First-principles data

Within optB86b-vdW, Sr substituting for Np in NpAl2 in Fd-3m (25% Sr) is found to have a D(E) averaged from about 0.4 eV below to about 0.4 eV above EF of 1.613 states/eV per atom, a spin polarization P close to the Fermi level of 65.99 %, a cell spin magnetic moment of 12.6 Bohr magnetons and a highest spin moment of any atom of 3.891 Bohr magnetons.
A neutral vacant Ge site (site 7 of 11) in Ge11Sn3 in R3m, #160 (42-atom cell) was studied in HSE06, where its D(E) averaged from about 0.4 eV below to about 0.4 eV above EF equals 0.149 states/eV per atom.
Within MS-B86bl, a substitutional Au impurity at the Sn site in Cu3Sn in P63/mmc, #194 (25% Au) is found to have a D(E) averaged from about 0.4 eV below to about 0.4 eV above EF of 0.290 states/eV per atom.
FeGaV2 in Ama2, #40 was studied in HSE06, where its D(E) averaged from about 0.4 eV below to about 0.4 eV above EF equals 0.453 states/eV per atom.
Within r2SCAN+D3(BJ)-ATM, a neutral Pd vacancy (site 3 of 3) in Pd5Sn in Cmmm (36-atom cell) is found to have a D(E) averaged from about 0.4 eV below to about 0.4 eV above EF of 0.654 states/eV per atom.
AlAsGa4Sb4 in Cm, #8 was studied in r2SCAN, where its D(E) averaged from about 0.4 eV below to about 0.4 eV above EF equals 0.043 states/eV per atom.
Within r2SCAN, In3S4 in I41/amd, #141 is found to have a D(E) averaged from about 0.4 eV below to about 0.4 eV above EF of 0.322 states/eV per atom.
Nb6S3SeSi3Te2 in P31m, #157 was studied in r2SCAN, where its D(E) averaged from about 0.4 eV below to about 0.4 eV above EF equals 0.375 states/eV per atom.
A neutral Au antisite on the Ga site in Au3GaSr2 in Pmm2, #25 (24-atom cell) was studied in PBEsol, where its D(E) averaged from about 0.4 eV below to about 0.4 eV above EF equals 0.493 states/eV per atom.
A substitutional Zn impurity at the Al site in Al3Nb4 in Cmmm, #65 (1 in 12) was studied in PBEsol, where its D(E) averaged from about 0.4 eV below to about 0.4 eV above EF equals 0.789 states/eV per atom.
Te substituting for Sb in Sc4AsSbBi2 in P2/m (1 in 4) was studied in PBEsol, where its D(E) averaged from about 0.4 eV below to about 0.4 eV above EF equals 0.292 states/eV per atom.
Zr3CP in Cmcm was studied in HSE06, where its D(E) averaged from about 0.4 eV below to about 0.4 eV above EF equals 0.339 states/eV per atom.